| Formula | System | Method | Remark | z_top − z_Ar for the Ar that stays, relaxed, with z_top the host's highest atom [Å] | Distance from the Ar that stays to the nearest F atom (after relaxing) [Å] | Number of the slab's bonds left broken between the atoms that remain, after relaxing | Newly formed bond count in the slab among the atoms that remain, after relaxation |
|---|---|---|---|---|---|---|---|
| fluorinated monoclinic HfO₂(1̄11) surface with 18.3 F atoms per nm² | one impact of a neutral 75 eV Ar atom, incident along the normal, on a line that passes 1.14 Å from F 1.0 Å above the top and 1.30 Å from Hf 0.5 Å below the top, slab at 0 K | r2SCAN molecular dynamics | not checked against measurements; a longer run might end differently; one trajectory, not a mean | -3.0 | 3.32 | 7 | 8 |